We ran RPBE//rev-vdW-DF2 on CH$_{3}$CCH on a ScSi(010) surface terminated by both Sc and Si atoms (indexed with c < a < b) (remark: the same calculation in rev-vdW-DF2 missed its lab check on binding energies) and found that its harmonic free energy of adsorption at 10 Pa (200 °C) is 0.35 eV, its harmonic free energy of adsorption at 10 Pa (300 °C) is 0.62 eV and its harmonic free energy of adsorption at 10 Pa (400 °C) is 0.89 eV.